First-principles data

* hexagonal Nb2VNi9 intermetallic in P6_3mc, No. 186: DFT-PBE a 4.698 Å, lattice parameter c 15.33 Å
* orthorhombic scandium lead niobium oxide (ScPb2NbO6) in Pmm2, No. 25, under uniaxial strain of -1.6% in the [010] direction: DFT-r2SCAN a 4.021 Å, b 7.959 Å, crystal density 7.741 g/cm³, ⟨dNN⟩ 2.035 Å, longest Nb bond length in the first coordination shell 2.037 Å, average lateral strain 0.750 %